Simulation summary

At the r2SCAN+rVV10 level, a chemically disordered alloy of AgInSeS (I-42d) shows an average first-neighbour Ag–Se interatomic distance of 2.66 angstrom, an average first-neighbour Ag–S interatomic distance of 2.53 angstrom, an average first-neighbour In–Se interatomic distance of 2.59 angstrom and an average first-neighbour In–S interatomic distance of 2.49 angstrom.